r2SCAN ΔSCF on r2SCAN+rVV10 geometries run on Ru(0001) surface with a 1/4 ML p(2×2) oxygen adlayer in hcp hollow sites, surface Ru atom (bonded to 9 Ru, and to N of the adsorbate; 1.1 Å below the adsorbate-free surface's top heavy atom) beside intact adsorbed imidazole, coverage = 0.99/nm2 (remark: its lab check passed, but had no case like this) finished: core-level Ru 3d5/2 binding energy (from the Fermi level, calibrated to one measured line) = 279.72 eV, core-level Ru 3d5/2 binding-energy shift (relative to the substrate's own line) = -0.28 eV, initial-state part of the Ru 3d5/2 shift (relative to the substrate's own line) = -0.25 eV, final-state (screening) part of the Ru 3d5/2 shift (relative to the substrate's own line) = -0.03 eV
RPBE ΔSCF on r2SCAN+rVV10 geometries run on bare RuAl (110) substrate, surface Ru atom (bonded to 6 Al and 4 Ru, and to 2 O and Ru of the adsorbate; 0.1 Å above the adsorbate-free surface's top heavy atom; one of 2 alike) beside intact adsorbed RuO4, coverage = 1.00/nm2 (remark: its lab check passed, but had no case like this; partly dissociated, with a bond stretched by over 18%; its calibration, in a metal, may not carry over; at best metastable, as a reacted form is lower) finished: core-level Ru 3d5/2 binding energy (from the Fermi level, calibrated to one measured line) = 279.46 eV